{"compound": "bare TiN(100) versus amorphous SiO2 with 4.1 OH per nm²", "system": "initial uptake of tricarbonyl(trimethylenemethane)ruthenium after the inhibitor hexafluoroacetylacetone (enol) (100 Pa; a layer with a one-molecule gap in each cell wherever it stays), precursor at 10 Pa", "method": "transition-state theory on optB88-vdW//r2SCAN+rVV10 (no better than guessing on published processes)", "remark": "r2SCAN+rVV10 missed its lab check on sticking probabilities; first steps on ideal surfaces, not a film's selectivity; one patch of a glass that a learned potential made; the limits are for a further step that takes 1 s or no time; the reference surface relaxed to a lower form; the slab has a lower form; this approach missed its lab check on selectivity; uptake on TiN(100) is rough", "lower bound on log₁₀(r_TiN(100)/r_SiO₂) at 150 °C": -17.3, "lower bound on log₁₀(r_TiN(100)/r_SiO₂) at 250 °C": -16.4, "lower bound on log₁₀(r_TiN(100)/r_SiO₂) at 350 °C": -15.7, "upper limit of log10 of the uptake rate on TiN(100) over that on SiO₂ at 150 °C": -10.0, "upper limit of log10 of the uptake rate on TiN(100) over that on SiO₂ at 250 °C": -6.1, "upper limit of log10 of the uptake rate on TiN(100) over that on SiO₂ at 350 °C": -3.2}